First-principles data

We ran HSE06 on GaMgRu in Cmcm, orthorhombic and found that its ΔHf is -0.4 eV/atom.
We ran r2SCAN on Ba₄SSe₃ in P4/mmm, tetragonal and found that its Debye characteristic temperature from elastic data is 223.6 K.
When AsCd₂Sb₃Sn₂ in C2, monoclinic ([100] axis strained uniaxially by -1.5%) is calculated with r2SCAN, the cell volume per atom is 33 Å³/atom.
When CuHfZn₆ in P4/mmm, tetragonal is calculated with HSE06, the DOS within ~0.2 eV of EF is 0.254 states/eV per atom, the G_VRH is 46.66 GPa, the Young's modulus (Voigt–Reuss–Hill average) is 120.6 GPa, the c11 is 177.1 GPa, the c12 is 41.34 GPa and the c13 is 75.22 GPa.
When CN₅Ta₄Ti₂ in P3m1, trigonal is calculated with r2SCAN, the cell volume per atom is 11 Å³/atom.
We ran rVV10 on CdGe₂SeTe₂ in P3m1, trigonal (remark: doubtful: the gap is so narrow that the bands may be inverted) and found that its harmonic mean of the directional hole effective masses is 0.341 m_0.
When ZrPt3S3Se5 in Pm is calculated with vdW-DF3-opt1 (remark: doubtful: it includes the strain energy of another functional's geometry), the ΔHf is -0.7 eV/atom.
We ran optB88-vdW on B₂NP in Pmc2₁, orthorhombic (remark: doubtful: it includes the strain energy of another functional's geometry) and found that its ΔHf is -0.5 eV/atom.
When Zn4SSeTe2 in R3m is calculated with Stillinger-Weber (force field), the G_VRH is 34.04 GPa, the Young's modulus (Voigt–Reuss–Hill average) is 90.18 GPa, the c11 is 154.3 GPa, the c12 is 73.75 GPa, the c13 is 53.01 GPa and the c33 is 116.8 GPa.
When Ag₂Ga₂Y in I4/mmm, tetragonal is calculated with HSE12s (remark: without LO-TO splitting), the highest Γ-point phonon frequency is 247 cm⁻¹.
When AgCaLaZn in P4mm, tetragonal is calculated with HSE06, the computed bandgap is 0.0 eV.
When BaCd₃Se₄ in P6₃/mmc, hexagonal is calculated with HSE06, the theoretical density is 6.381 g cm⁻³, the mean NN distance is 2.910 Å, the a-axis length is 4.171 Å, the c-axis lattice parameter is 27.30 Å and the average distance from the Cd site to its 6 nearest neighbors is 2.877 Å.
We ran MS-B86bl on SrCa2LaRh in P4/mmm (on the lattice of SrCa2LaNi) and found that its DOS within ~0.2 eV of EF is 0.838 states/eV per atom.
When Ta2Ru in P-3m1 is calculated with r2SCAN, the ρλ product along [001] is 13.14 10⁻¹⁶ Ω m² and the relative energy vs. the I4/mmm polymorph is -1.93 meV/atom.
When Pb4SnTe5 in R-3m (-1% biaxial strain in the (0001) plane) is calculated with PBEsol, the min. optical phonon freq. at Γ (imag. as negative) is 33.33 cm⁻¹.
When FeGaSi in F4̄3m, cubic is calculated with r2SCAN (remark: doubtful: a missing or small moment may come from starting with too little spin, or none), the cell volume per atom is 14 Å³/atom.
When Ag₃AuSe₂ in R32, rhombohedral is calculated with PET-MAD-S 1.6 (machine-learned potential) (remark: without LO-TO splitting), the highest Γ-point phonon frequency is 201 cm⁻¹.
We ran r2SCAN on CsRbLa2O4 in P-6m2 (+3% biaxial strain in the (0001) plane) and found that its out-of-plane strain normal to (0001) is -1.739 %.
When Ag₂BrCl₃Na₂ in P4/mmm, tetragonal is calculated with PET-MAD-S 1.6 (machine-learned potential), the compression modulus is 37 GPa.
When RuCuAl6 in Fm-3m is calculated with r2SCAN, the G_VRH is 39.34 GPa, the Young's modulus (Voigt–Reuss–Hill average) is 107.5 GPa, the c11 is 217.3 GPa, the c12 is 92.82 GPa, the c44 is 28.68 GPa and the polycrystalline Poisson's ratio ν (Hill average) is 0.367.
When Ag2Sc2S3Se in C2 is calculated with PBEsol0, the computed bandgap is 3.3 eV.
When BaN₂Si in I4̄2d, tetragonal (biaxial ε∥ = +1.6%, (110) plane) is calculated with PET-OMat-S (machine-learned potential) (remark: without LO-TO splitting), the highest Γ-point phonon frequency is 924 cm⁻¹.
We ran PBEsol on NbCr2Si in Ama2 and found that its Debye characteristic temperature from elastic data is 588.5 K.
We ran MACE-MPA-0+D3(BJ) (machine-learned potential) on La₂NaO₅STa in Pc, monoclinic and found that its G_VRH is 30.36 GPa, its Young's modulus (Voigt–Reuss–Hill average) is 78.20 GPa, its ω_max(Γ) of the simulation cell is 691.1 cm⁻¹, its excess enthalpy over a mechanical mixture of P21/c NaLa₂TaO₆ and P21/c NaLa₂TaS₆ is 46.97 meV/atom, its polycrystalline Poisson's ratio ν (Hill average) is 0.288 and its longitudinal sound velocity vl (polycrystalline) is 4.095 km/s.